compound & system & theory & remark & result \\
\hline
non-crystalline In–Ga–Zn oxide with [In]:[Ga]:[Zn] = 1:1:4 & In atom (with a share of the trapped electrons; neighbours O at 2.08 and 2.13 Å; nearest metal Zn at 2.86 Å; 3.28 Å from the defect) at interstitial H (charge -1; as a hydroxyl; nearest metals Ga at 2.5 Å, Zn at 2.6 Å, Zn at 2.6 Å, Zn at 2.9 Å and Ga at 2.9 Å) & LAK ΔSCF on r²SCAN geometries & not checked against measurements; a learned potential made the glass; it may ionize in a larger cell; metals trap two of the electrons, and in HSE06 such forms are almost never as stable as charge +1; without the cell's charged background, about 0.2 eV higher per unit of positive charge & indium 3d core-level binding energy minus its mean value in the film without defects -0.73 eV \\
gas-phase reaction Hf(CH3O)(MeCp)2(CH3) + Si(O)(OSiH3)2 → Hf(OSi(OSiH3)2(cyclo[C(CH3)CHCHCHCH]))(CH3O)(MeCp)(CH3) & second reactant: a molecular model of a silanone, which is an Si=O; surface modeled: silica & transition-state theory with Eckart tunneling on r²SCAN-D4//ωB97X-D3(BJ) & not checked against measurements & base-10 logarithm of the limiting high-pressure rate constant k∞ in cm³ molecule⁻¹ s⁻¹ at 100 °C -17.6; base-10 logarithm of the limiting high-pressure rate constant k∞ in cm³ molecule⁻¹ s⁻¹ at 200 °C -17.3; base-10 logarithm of the limiting high-pressure rate constant k∞ in cm³ molecule⁻¹ s⁻¹ at 300 °C -17.0; base-10 logarithm of the limiting high-pressure rate constant k∞ in cm³ molecule⁻¹ s⁻¹ at 400 °C -16.8 \\
polar orthorhombic (Pca21) ZrO2 with Pr on 6.25% of the cation sites and compensating vacancies on 1.56% of the O sites & stress-free, one quasi-random Zr30Pr2O63 cell, uniform polarization reversal with the polar and spacer layers swapping roles & DFT-LDA & not checked against measurements & polarisation switching barrier 29.5 meV per formula unit; E_reversed − E_initial (dopants fixed in place) 23.6 meV per formula unit; spontaneous polarization Ps (half the switched charge along c) 48.1 μC/cm2 \\
a free-standing (100) film of 6 cation layers cut from β (C2/m) Ga2O3 & indexed on a 12.2 × 3.0 × 5.8 Å cell, 2×1 cell, bare, doped with 2 N for O and 1 O vacancy per 35 Å² cell, dopants in the outermost cation layer & r²SCAN+rVV10 & not checked against measurements & mean cation coordination number of N 3; average nearest-neighbor bond length of N 1.870 Å; average Bader charge on the nitrogen atoms -1.50 e; minimum distance between N and the oxygen vacancy 2.19 Å; d_min(N–N) 3.67 Å; shortest distance from O vacancy to N 3.05 Å \\
Al(CH3)2Cl adsorbed on Al-terminated RuAl(100) precovered with 1.9 tmm per nm² & 1.07 nm² cell, tmm: trimethylenemethane & RPBE//rev-vdW-DF2 & the same calculation in rev-vdW-DF2 missed its lab check on clean surfaces & adsorption energy (negative values indicate binding) -0.51 eV; E_ads − E_ads(clean surface), positive if weaker 0.37 eV \\
Mg-Ti co-doped wurtzite AlN with 8.33% Mg and 8.33% Ti on the cation sites & (0001) thin film, in-plane biaxial strain +1%, one Al40Mg4Ti4N48 quasirandom supercell, homogeneous ferroelectric switching along the path through the planar h-BN-like configuration & HSE06 on r²SCAN+rVV10 geometries & - & calculated VBM–CBM gap (at the transition state) 2.22 eV \\
HfO2/SiO2 on (001) Si0.5Ge0.5 coherently strained to silicon & O atom (bonded to 2 Si at 1.65 to 1.66 Å with an angle of 139°; 2.3 Å from the defect's centre; 0.1 Å into the Si0.5Ge0.5 from the Si0.5Ge0.5/SiO2 interface at the channel's upper face) at a Si dangling bond (backed by one Ge, one O and one Si) with added Cl (charge 0; 0.2 Å into the Si0.5Ge0.5 from the Si0.5Ge0.5/SiO2 interface at the channel's upper face) in a stack & r²SCAN ΔSCF on HSE06 geometries & atoms' shifts narrowly missed their lab check; one small model of the interface; the alloy is an ordered stand-in; includes this model's interface dipole & O 1s CLS vs. the average BE in the interior of the defect-free a-SiO2 layer atop the channel -0.85 eV \\
clean Cu(111) & N atom (bonded to 3 C, and to Cu of the surface) of intact adsorbed (3-dimethylaminopropyl)dimethylindium, areal coverage of 1.14 per square nanometer & r²SCAN+rVV10 & partly dissociated, with a bond stretched by over 18%; at best metastable, as a reacted form is lower & minimum N–C bond length 1.47 Å; longest N–C bond 1.49 Å; N–Cu(surf) bond length 2.20 Å; height h above the top non-H atom of the adsorbate-free slab 2.4 Å \\
indium monophosphide & missing phosphorus atom neighboring nitrogen on the phosphorus site, lowest formation energy configuration for each q & r2SCAN meta-GGA & - & (+/−) level relative to the valence band maximum 0.71 eV; pressure dependence of the (+1/-1) level above EV, d(ET − EV)/dP -49 meV/GPa; pressure coefficient of the energy separation from the (+1/-1) level up to the CBM 135 meV/GPa \\
bare tetragonal SrTiO3(001), TiO2-ended & ordered monolayer of the sulfonic acid C4H10O3S (R-SO3H → RSO3* + H*, R = butyl, H* on a surface anion), 2.2 molecules per nm², 2 per cell & rev-vdW-DF2 & - & number of gauche torsions along the tails, Ng 0 per cell; avg. no. of bonds to substrate 2 per molecule; mean d(O_mol–Ti_surf) 2.07 Å \\
α-cristobalite SiO2(101) with 4.9 single silanols per nm² & band of the bend of OH bonded to Si (mixed with the Si-O stretch of OH bonded to Si; motion of the slab's own bonds; the lower in wavenumber of 2 such; one mode per cell) at the reacting site before the step O-SiMe3* + SiCl4 → O-SiCl3* + SiMe3Cl (earlier: SiMe3(NMe2) binds at O-H and loses NMe2 as HNMe2), 1.6 nm² cell & HSE06-D3(BJ) & such values missed their lab check in r2SCAN+rVV10 & harmonic frequency ω 889 cm^-1 \\
Mo(110) with 0.5 ML O in threefold hollows, (2×1) & band of the symmetric Mo-N stretch of NH2 bonded to two Mo (one mode per cell) at the reacting site after the step NH3 → NH2* + H* (NH3 dissociates at a bond to H), 1.1 nm² per periodic cell & r²SCAN+rVV10 & not checked against measurements; the product may have lower forms & surface-normal component of the infrared intensity per cell 1.1 km/mol \\